Calculated properties

H-saturated Si(100)-2×1 (two H per dimer, one on each Si), reaction Si-H* + Si2Cl6 → Si-Cl* + SiH(SiCl3)Cl2 (ligand's swap with surface hydrogen; SiCl3 = trichlorosilyl), in-plane supercell area of 1.18 nm² by HSE06-D3(BJ)//r²SCAN+rVV10 (remark: not checked against measurements) -> barrier height ΔE‡ referenced to the adsorbed reactant state 1.52 eV, energy of the transition state with respect to the infinitely separated reactants 0.82 eV, reverse activation energy relative to the adsorbed products 1.40 eV, overall barrier Eb (biggest climb from any state to a downstream state, up to and including desorption) 1.52 eV
amorphous SiO2 with 4.1 OH per nm², reaction O-H* + (O)2Sn(NMe2)2* → (O)3Sn(NMe2)* + HNMe2 (later ligand exchange; following O-H* + Sn(NMe2)4 → O-Sn(NMe2)3* + HNMe2 and then O-H* + O-Sn(NMe2)3* → (O)2Sn(NMe2)2* + HNMe2; the grafted Sn is bonded to two O of the surface), 1.45 nm² cell by ωB97M-V//r²SCAN+rVV10 (remark: r2SCAN+rVV10 missed its lab check on barriers; may be largely strain; one patch of a glass that a learned potential made) -> ΔE‡ 0.30 eV, reverse activation energy from the adsorbed products 1.25 eV, max(Ej − Ei) over all states i and later states j of the reaction path, including the desorbed state 1.45 eV
H-capped 4H-SiC(000-1), reaction Al(CH3)3(g) + H* → Al(CH3)2* + CH4(g) (exchange with a surface group; the two bonds swap partners) at a surface C atom, in-plane supercell area of 0.98 nm² by RPBE//r²SCAN+rVV10 (remark: not checked against measurements) -> barrier height ΔE‡ referenced to the adsorbed reactant state 1.78 eV, energy of the transition state with respect to the infinitely separated reactants 2.02 eV, reverse activation energy relative to the adsorbed products 2.03 eV, overall barrier Eb (biggest climb from any state to a downstream state, up to and including desorption) 2.02 eV
amorphous Al2O3 with 7.2×10¹⁴ OH/cm², reaction O-H* + HfCp2Me2 → O-Hf(C5H5)Me2* + CpH (HfCp2Me2 = bis(cyclopentadienyl)dimethylhafnium), A = 1.11 nm² per cell by optB88-vdW//r²SCAN+rVV10 (remark: r2SCAN+rVV10 missed its lab check on barriers; a lower path may exist; includes a surface proton's move; one patch of a glass that a learned potential made; the slab has a lower form) -> transition-state energy relative to the adsorbed state 0.70 eV